Computed values

GGA-PBEsol predicts that Ni₂P [I4/mcm, No. 140] has a density of states within about 0.4 eV of the Fermi level of 0.598 states/eV per atom.

LAK gives HfTa₃Si₂C₆ [P3m1, No. 156] a density of states within about 0.4 eV of the Fermi level of 0.214 states/eV per atom.

GGA-PBEsol gives Fe4CoPt3B4 [Amm2] a density of states within about 0.4 eV of the Fermi level of 0.714 states/eV per atom, a spin polarisation near the Fermi level of -39.51 % and a largest spin moment on one atom of 2.550 μB.

GGA-PBEsol predicts that Y2BiTe [Imma] has a density of states within about 0.4 eV of the Fermi level of 0.407 states/eV per atom and an energy relative to the R-3m order of -2.492 meV/atom.